crystal; symmetry; functional; E_form [eV per atom]
AgCd6Sn; P4/mmm, #123; GAM; -0.01